Simulation summary

| Formula | Symmetry | Theory | Remark | ω_max(Γ) [cm⁻¹] |
|---|---|---|---|---|
| Li2Ga | Cmcm | PET-MAD-S 1.6 (machine-learned potential) | without LO-TO splitting | 413 |
| BiYZr | P4/nmm | HSE06 | without LO-TO splitting | 225 |